Computed values

When Zr11Te8 in C2/m is calculated with r2SCAN+rVV10, the heat of formation is -0.89 eV/atom.
We ran r²SCAN on IO₃Rb in I4̄3m and found that its heat of formation is -1.00 eV/atom.
When Br₆Cs₂LiSc in R3̄m is calculated with r2SCAN+rVV10, the heat of formation is -2.03 eV/atom.
When AuBa₂Pd in P2₁/m is calculated with r²SCAN, the heat of formation is -0.67 eV/atom.
We ran r²SCAN on AuCsPt₂ in P6₃/mmc and found that its heat of formation is -0.22 eV/atom.
We ran optB86b-vdW on Al₂Ga₂S₅Se in P2/m and found that its heat of formation is -0.89 eV/atom.
We ran r²SCAN on TmPt2Sn in P63/mmc and found that its heat of formation is -1.11 eV/atom.
When H₆RuYb₂ in Fm3̄m is calculated with r2SCAN+rVV10, the heat of formation is -0.71 eV/atom.
When BrClMn in Pmmn is calculated with r2SCAN+rVV10, the heat of formation is -1.37 eV/atom.
We ran GGA-PBE on LaNi₂ in P6/mmm and found that its heat of formation is -0.32 eV/atom. When LaNi2 (phase not stated) is measured, the formation enthalpy is -59.9 kJ/mol.
When rocksalt EuO is calculated with HSE, the heat of formation is -2.74 eV/atom. Experiment gives EuO (Fm-3m) a formation enthalpy of -592 kJ/mol (298 K).
We ran HSE on CuInTe₂ in I4̄2d and found that its heat of formation is -0.43 eV/atom. Measurements on CuInTe2 (I-42d) find a formation enthalpy of -107.1 kJ/mol.